First-principles data

[r2SCAN] HgCd3Se4 (space group Pmn2_1), Tl-for-Hg substitution, substituted fraction x = 1/4: substitution energy E_sub = 0.42 eV